First-principles data

Calculations on natisite-type Li2VSiO5 with r²SCAN yield a calculated minimum direct band gap of 1.77 eV.
Calculations on MgHfO2 in P63/mmc with HSE06 yield a calculated minimum direct band gap of 2.50 eV.
Calculations on orthorhombic ZrBrCl in Pnma with HSE06 yield a calculated minimum direct band gap of 1.27 eV.
With HSE06, we obtain for tetragonal K3Na12I5F10 in P4/mmm a calculated minimum direct band gap of 4.78 eV.
With HSE06, we obtain for rhombohedral AuTaN2 in R-3m a calculated minimum direct band gap of 0.94 eV.
With r²SCAN, we obtain for rhombohedral KLi4ScS4 in R3m a calculated minimum direct band gap of 2.97 eV.
With HSE06, we obtain for triclinic HgAuF4 in P-1 a calculated minimum direct band gap of 2.97 eV.
Calculations on monoclinic As4S7 in C2/m with r2SCAN+D4 yield a calculated minimum direct band gap of 1.78 eV.